When an ordered alloy with As substituting for 1 of 16 Ge atoms in germanium (Fd-3m) (neutral Ge15As cell of symmetry F-43m, in shear on (111) along [11-2], other stresses relaxed) is calculated with RPBE, the shear stress (true) at 1.4% applied shear strain is 0.37 GPa, the shear stress (true) at 3.5% applied shear strain is 0.88 GPa, the shear stress (true) at 7% applied shear strain is 1.63 GPa, the shear stress (true) at 10.5% applied shear strain is 2.32 GPa, the shear stress (true) at 14% applied shear strain is 2.93 GPa and the shear stress (true) at 17.5% applied shear strain is 3.44 GPa.
When zinc(II) oxide (P6<sub>3</sub>mc) (wurtzite structure, under a constant hydrostatic tension of 2 GPa, in shear on (0001) along [1-100], other stresses relaxed, stress and strain counted from the hydrostatic state) is calculated with DFT (r2SCAN), the shear stress (true) at 21% applied shear strain is 7.04 GPa, the shear stress (true) at 24.5% applied shear strain is 7.79 GPa, the shear stress (true) at 28% applied shear strain is 8.35 GPa, the shear stress (true) at 31.5% applied shear strain is 8.69 GPa, the shear stress (true) at 33.3% applied shear strain is 8.78 GPa and the shear stress (true) at 35% applied shear strain is 8.72 GPa.
We ran RPBE on indium(III) nitride (P6<sub>3</sub>mc) (wurtzite structure, in shear on (0001) along [2-1-10], other stresses relaxed) and found that its shear stress (true) at 1.4% applied shear strain is 0.66 GPa, its shear stress (true) at 3.5% applied shear strain is 1.63 GPa, its shear stress (true) at 7% applied shear strain is 3.19 GPa, its shear stress (true) at 10.5% applied shear strain is 4.65 GPa, its shear stress (true) at 14% applied shear strain is 5.95 GPa and its shear stress (true) at 17.5% applied shear strain is 7.04 GPa.
When BAs (F-43m) (in shear on (001) along [110], other stresses relaxed) is calculated with RPBE, the shear stress (true) at 1.4% applied shear strain is 1.98 GPa, the shear stress (true) at 3.5% applied shear strain is 4.91 GPa, the shear stress (true) at 7% applied shear strain is 9.69 GPa, the shear stress (true) at 10.5% applied shear strain is 14.2 GPa, the shear stress (true) at 14% applied shear strain is 18.2 GPa and the shear stress (true) at 17.5% applied shear strain is 21.7 GPa.
When cobalt disilicide (Fm-3m) (fluorite-type structure, in shear on (111) along [11-2], other stresses relaxed) is calculated with RPBE (remark: past the first instability in r2SCAN), the shear stress (true) at 21% applied shear strain is 14.3 GPa, the shear stress (true) at 24.5% applied shear strain is 15.8 GPa, the shear stress (true) at 28% applied shear strain is 16.8 GPa, the shear stress (true) at 31.5% applied shear strain is 17.6 GPa and the shear stress (true) at 35% applied shear strain is 17.1 GPa.
We ran DFT-PBEsol on Al<sub>3</sub>Ni<sub>2</sub> (P-3m1) (D513 structure, in shear on (0001) along [-12-10], other stresses relaxed) (remark: the indices depend on the axes' setting, which may be turned 180° about c from the usual one) and found that its shear stress (true) at 18.6% applied shear strain is 14.3 GPa, its shear stress (true) at 19.2% applied shear strain is 14.2 GPa, its shear stress (true) at 20.1% applied shear strain is 13.8 GPa and its shear stress (true) at 21% applied shear strain is 10.7 GPa.
We ran DFT (r2SCAN) on an ordered alloy with Si substituting for 1 of 8 In atoms in indium(III) phosphide (F-43m) (neutral In7SiP8 cell of symmetry F-43m, in shear on (111) along [11-2], other stresses relaxed) and found that its shear stress (true) at 1.4% applied shear strain is 0.24 GPa, its shear stress (true) at 3.5% applied shear strain is 0.57 GPa, its shear stress (true) at 7% applied shear strain is 1.00 GPa, its shear stress (true) at 10.5% applied shear strain is 1.40 GPa, its shear stress (true) at 14% applied shear strain is 1.87 GPa and its shear stress (true) at 17.5% applied shear strain is 2.32 GPa.
When Sn<sub>5</sub>Cu<sub>6</sub> (C2/c) (η′-phase structure, axes b < c < a, β = 98°, in shear on (100) along [010], other stresses relaxed) is calculated with DFT (r2SCAN), the shear stress (true) at 1.4% applied shear strain is 0.58 GPa, the shear stress (true) at 3.5% applied shear strain is 1.42 GPa, the shear stress (true) at 7% applied shear strain is 2.82 GPa, the shear stress (true) at 10.5% applied shear strain is 4.20 GPa, the shear stress (true) at 14% applied shear strain is 5.44 GPa and the shear stress (true) at 17.5% applied shear strain is 6.03 GPa.
When NbN (Fm-3m) (in shear on (111) along [-1-12], other stresses relaxed) is calculated with RPBE (remark: in r2SCAN the structure is unstable, or nearly so, even before it's strained), the shear stress (true) at 21% applied shear strain is 19.9 GPa, the shear stress (true) at 24.5% applied shear strain is 21.2 GPa, the shear stress (true) at 28% applied shear strain is 21.4 GPa and the shear stress (true) at 31.5% applied shear strain is 20.9 GPa.